First-principles data

ωB97M-V/SMD//B3LYP-D4 predicts that the reaction of H3PO4 with Ge(OH)3–OSiH3 (model compound for oxidized SiGe) that cleaves the Ge–O linkage in aqueous solution (extra explicit waters: 6, etchant: 1 M, mechanism: associative) (remark: this method missed its lab check) has a gas-phase electronic part of the Gibbs energy barrier at 25 °C of -28.7 kJ/mol, a continuum solvation part of the Gibbs energy barrier at 25 °C of -2.6 kJ/mol, a zero-point part of the Gibbs energy barrier at 25 °C of 15.7 kJ/mol, a thermal enthalpy part of the Gibbs energy barrier at 25 °C of -5.4 kJ/mol and an entropic (-TΔS) part of the Gibbs energy barrier at 25 °C of 72.1 kJ/mol.

ωB97M-V/SMD//B3LYP-D4 predicts that Ti–N bond breaking by OH⁻(aq) in the Ti(OH)3-NHTi(OH)3 cluster model of an oxidized Ti nitride surface (extra explicit H2O: 3, etchant: 1 mol/L, reaction type: hydrolysis) (remark: this method missed its lab check; the metal has fewer neighbors than in many solids, so may react far more easily than its film; the metal may hold too few waters; ωB97M-V's barriers on metals are below measured ones; forms with a further bridge, which can be much lower, were left out) has a gas-phase electronic part of the Gibbs energy barrier at 25 °C of 16.3 kJ/mol, a continuum solvation part of the Gibbs energy barrier at 25 °C of 24.7 kJ/mol, a zero-point part of the Gibbs energy barrier at 25 °C of -17.4 kJ/mol and an entropic (-TΔS) part of the Gibbs energy barrier at 25 °C of -10.0 kJ/mol.

ωB97M-V/SMD//B3LYP-D4 gives Ti–N bond cleavage in Ti(OH)3-NHTi(OH)3 (a cluster model of an oxidized titanium nitride surface) by H3PO4 in aqueous solution (plus 3 explicit H2O, etchant conc. 1 M, route beginning with attachment of the incoming group to the metal) (remark: this method missed its lab check; rough, as its top isn't a saddle; the metal has fewer neighbors than in many solids, so may react far more easily than its film; the metal may hold too few waters; ωB97M-V's barriers on metals are below measured ones; forms with a further bridge, which can be much lower, were left out) a gas-phase electronic part of the Gibbs energy barrier at 25 °C of 35.3 kJ/mol, a continuum solvation part of the Gibbs energy barrier at 25 °C of 14.0 kJ/mol, a zero-point part of the Gibbs energy barrier at 25 °C of 0.0 kJ/mol, a thermal enthalpy part of the Gibbs energy barrier at 25 °C of -0.5 kJ/mol and an entropic (-TΔS) part of the Gibbs energy barrier at 25 °C of -0.8 kJ/mol.